When Si: silicon with 1 C and 1 Si added, in charge state +2, structure a48461 is calculated with r2SCAN, the E_rel (start = 0) is -0.82 eV.